La<sub>4</sub>SiSbN [No. 63] by r²SCAN+rVV10 => V<sub>zz</sub> at the Si nucleus -1.50 ×10²¹ V/m², asymmetry parameter of the electric field gradient at Si 0.62, V<sub>zz</sub> at the Sb nucleus 5.15 ×10²¹ V/m², asymmetry parameter of the electric field gradient at Sb 0.48, size of the Sb NMR quadrupolar coupling C<sub>Q</sub> 67.6 MHz, highest Sb NQR frequency 19.5 MHz